First-principles data

Cu4AgLi5 (space group No. 65)
functional: DFT-r2SCAN
mean distance from Li to its 12 nearest neighbours: 2.749 Å